Within MACE-MPA-0 (machine-learned potential), the (110) surface of Ag2Cu7 (Immm) (8.4 Å film) is found to have a γ_surf of 1.0 J m⁻².
Within BLYP, the (110) Cs2KIrF6 surface (Fm-3m) (film 9.6 angstroms in thickness) is found to have a γ_surf of 0.4 J m⁻².
Within DFT-LDA, the (001) surface of CaInF6 (Fm-3m) (12.9 Å film) (remark: doubtful: it includes the strain energy of another functional's geometry) is found to have a γ_surf of 0.4 J m⁻².
Within vdW-DF2, the (10-10) Y3Ni2AuIn3 surface (P-62m) (film 13.0 angstroms in thickness) (remark: doubtful: it includes the strain energy of another functional's geometry) is found to have a γ_surf of 0.9 J m⁻².